According to PBEsol+D3(BJ), BaSr<sub>3</sub>S<sub>4</sub>(110) surface in No. 123 (15.2 Å slab) has a conduction band minimum below the vacuum level of 1.77 eV.
At the r2SCAN+rVV10 level, InGaPSb(100) surface in No. 25 (10.5 Å slab) shows a conduction band minimum below the vacuum level of 4.03 eV.
According to DFT-PBEsol, the (0001) surface of corundum-type In2O3 in R-3c (4.9 Å film) has a conduction band minimum below the vacuum level of 4.45 eV. In the lab, In2O3 (Ia-3) shows an electron affinity of 4.5 eV.
At the DFT-r2SCAN level, In<sub>3</sub>Al<sub>2</sub>P<sub>4</sub>As(100) surface in No. 5 (9.1 Å slab) shows a conduction band minimum below the vacuum level of 3.83 eV.
According to DFT-PBEsol, Cd<sub>3</sub>Hg<sub>2</sub>Te<sub>5</sub>(100) surface in No. 44 (4.6 Å slab) has a conduction band minimum below the vacuum level of 3.53 eV.
At the DFT-PBEsol level, the (110) surface of TlPS3 in Immm (5.1 Å film) shows a conduction band minimum below the vacuum level of 3.89 eV.
At the DFT-HSE06 level, YCuOSe(100) surface in No. 129 (7.7 Å slab) shows a conduction band minimum below the vacuum level of 2.24 eV.
According to r2SCAN+D4, an isolated sheet of CeH₂O₆P₂ in P3̄m1 (number of layers: 3) has a conduction band minimum below the vacuum level of 5.32 eV.
According to DFT-r2SCAN, the (010) surface of InGaS2 in P21/m (11.0 Å film) has a conduction band minimum below the vacuum level of 3.61 eV.
According to DFT-HSE06, Cu<sub>2</sub>GeS<sub>2</sub>Se(010) surface in No. 44 (22.4 Å slab) has a conduction band minimum below the vacuum level of 4.44 eV.
According to vdW-DF2, a free-standing 2D crystal of Pt<sub>3</sub>NiO<sub>8</sub> in No. 166 (layer number N = 1) has a conduction band minimum below the vacuum level of 6.79 eV.
According to HISS, a free-standing 2D crystal of TiMo<sub>2</sub>S<sub>6</sub> in No. 8 (2-layer slab) (remark: doubtful) has a conduction band minimum below the vacuum level of 6.08 eV.